crystal  case  theory  remark  log10[uptake rate on Cu(110) / uptake rate on HfO₂] at 250 °C
clean Cu(110) surface versus an a-HfO₂ surface with 6.7 OH groups per nm²  initial uptake of MoO2Cl2 with no inhibitor, precursor partial pressure 10 Pa  transition-state theory on optB88-vdW//r2SCAN+rVV10 (no better than guessing on published processes)  r2SCAN+rVV10 missed its lab check on sticking probabilities; first steps on ideal surfaces, not a film's selectivity; one patch of a glass that a learned potential made; this approach missed its lab check on selectivity; uptake on Cu(110) may be too high  0.0